Formula, Symmetry, Case, Method, Remark, Quadrupole coupling eQVzz/h of ¹¹B [MHz], Field-gradient asymmetry η
BN, #216, "N_B defect, charge +1, spin 1/2, about C3v symmetry, nucleus: B with 4 N at 1.51 to 1.57 Å, 1.51 Å from the atom with the most spin, mean of 3 alike", HSE06, "the sign means little, as η is near 1", -0.31, 0.91